First-principles data

Task: estimate the rVV10 result for Sn₂S₃Se (Pmn2₁, orthorhombic).
Answer: theoretical band-gap energy 0.62 eV

Task: estimate the hybrid DFT (HSE06) result for Ag₂NiSnS₄ (Fmm2, orthorhombic) (remark: doubtful).
Answer: theoretical band-gap energy 1.36 eV

Task: estimate the TM result for Ti₄Al₃ (P6/mmm, hexagonal).
Answer: theoretical band-gap energy 0.00 eV

Task: estimate the hybrid DFT (HSE06) result for TiVZn₄ (P4/mmm, tetragonal).
Answer: theoretical band-gap energy 0.00 eV

Q: What does DD-r2SCANH give for In₂Ga₂SSe₃ (Pm, monoclinic) (-1% (001) biaxial strain)?
A: The theoretical band-gap energy is 2.05 eV.

Q: What does MS2 give for InAl2AsBi2 (P3m1)?
A: The theoretical band-gap energy is 0.00 eV.

Task: estimate the HSE12 result for HfRh₂Pt (P4/mmm, tetragonal) (keeping the HfRh₂Ni lattice).
Answer: theoretical band-gap energy 0.00 eV

Task: estimate the hybrid DFT (HSE06) result for La₂Sb (P4/nmm, tetragonal).
Answer: theoretical band-gap energy 0.00 eV
In the lab, La2Sb (I4/mmm) shows a band gap of 0 eV (a metal, no gap).